Simulation summary

## Ti4CrN4 (I4/m, No. 87), +2.4% (001) biaxial strain
HSE06 hybrid DFT results
cell volume per atom: 11 Å3/atom